At the ωB97M-V//ωB97X-D3(BJ) level, the gas-phase dissociation GeCl3(hfac) → GeCl2(hfac) + Cl (hfac: hexafluoroacetylacetonato) (remark: not checked against measurements) shows a dissociation energy at 0 K of 2.97 eV. At the CCSD(T)//ωB97X-D3(BJ) level, cleavage of the MoO2Cl2–AsH3 bond in gas-phase MoO2Cl2(AsH3) (remark: not checked against measurements; some of this molecule's thresholds have a large triples correction) shows a dissociation energy at 0 K of 0.08 eV. At the CCSD(T)//ωB97X-D3(BJ) level, the gas-phase dissociation S(OiPr)2 → S(OiPr) + OiPr (remark: not checked against measurements) shows a dissociation energy at 0 K of 2.84 eV. According to CCSD(T)//ωB97X-D3(BJ), the gas-phase dissociation GeMe3(O2CH) → GeMe2(O2CH) + CH3 (remark: not checked against measurements) has a dissociation energy at 0 K of 3.54 eV.